Calculated properties

We ran DFT (r2SCAN) on scheelite-type scandium orthovanadate (001) and found that its γ_surf is 0.70 J/m². We ran r²SCAN+U+rVV10 on the (101) facet of sarcopside-type trinickel bis(orthophosphate) and found that its γ_surf is 0.97 J/m². When Sr2CaP2 (130) (Cmc2_1) is calculated with DFT (r2SCAN), the γ_surf is 0.63 J/m². When Ta2V3Os (11-23) (P6_3/mmc) is calculated with DFT (r2SCAN), the γ_surf is 3.35 J/m². When Rb3BAs2 (22-1) (C2/c) is calculated with DFT (r2SCAN), the γ_surf is 0.23 J/m². We ran DFT (r2SCAN) on the (10-12) surface of Sc2In (P63/mmc) and found that its γ_surf is 1.29 J/m². We ran DFT (r2SCAN) on the (10-13) surface of Y2Zn2Te (P-6m2) and found that its γ_surf is 0.99 J/m². When AgAl5Te8 (001) (P-42m) is calculated with r²SCAN+rVV10, the γ_surf is 0.30 J/m². We ran DFT (r2SCAN) on La2Rh3Ge (10-14) (R-3m) (remark: perhaps lowered by a distortion) and found that its γ_surf is 1.13 J/m². When Ti2SnO5 (001) (P2_1/m) is calculated with DFT (r2SCAN), the γ_surf is 0.34 J/m². We ran r²SCAN+rVV10 on HgCd2Te3 (10-12) (P3m1) and found that its γ_surf is 0.37 J/m². When Sr2Pd2In (11-1) (C2/c) is calculated with DFT (r2SCAN), the γ_surf is 0.77 J/m².